bcc Fe (Im$\bar{3}$m, #229) | LDA | Debye temperature (elastic): 555.2 K; vs observed: Debye temperature 470 K (α, bulk)
TaTiC2 (P4/mmm) | r²SCAN | Debye temperature (elastic): 714.2 K